| formula | symmetry | system | method | remark | specific surface energy [J/m²] |
|---|---|---|---|---|---|
| MgZr | P4/nmm | (001) surface, 9.5 Å film | GGA-PBEsol | - | 0.94 |
| Sc4TiIn5 | P4/mmm | (110) surface, 8.8 Å film | r2SCAN meta-GGA | - | 1.07 |
| Al2 Cu3 Ti1 | P63/mmc | (10-10)-oriented surface, 7.1 Å thick film | SG4 | doubtful: it includes the strain energy of another functional's geometry | 2.09 |
| Ir5Pd | P-3m1 | (10-10) surface, 7.0 Å film | PET-OMAD-S (machine-learned potential) | - | 2.82 |